Simulation summary

ωB97X-D3(BJ) run on encounter complex in the gas-phase protolytic reaction of WBr₅ with PH₃ yielding W(PH₂)Br₄ and HBr, doublet finished: length of the W–Br bond that is cleaved in the reaction = 2.46 Å, MBO of the W–Br bond that breaks in the reaction = 1.05, length of the H–P bond that is cleaved in the reaction = 1.40 Å, MBO of the H–P bond that breaks in the reaction = 0.95, W-P internuclear distance for the bond formed in going from reactants to products = 2.54 Å, W–P Mayer BO (bond made in the reaction) = 0.69